Calculations on Al-site Ru at the [1$\bar{1}$0] symmetric tilt Σ3 (111) grain boundary in CsCl-type IrAl (0.62 nm² per solute atom) with RPBE (remark: not checked against measurements; the fracture surfaces are metastable) yield a Rice-Wang change in the work of separation per solute atom (negative if embrittling) (solute at its most stable site on either fracture surface) of 0.13 eV.
With r²SCAN+rVV10, we obtain for the ligand transfer F* + BCl3 → Cl* + BFCl2, which hands Cl to a top Hf atom (originally bonded to 6 F) on (100) HfF$_{4}$ surface (1.52 nm² slab cell) (remark: this method missed its lab check on barriers) an activation barrier (from the adsorbed state) of 0.29 eV, a transition-state energy (relative to the separated reactants) of -0.31 eV, a reverse barrier (from the adsorbed products) of 0.33 eV and an overall barrier (largest rise from any state to a later one, desorption included) of 0.29 eV.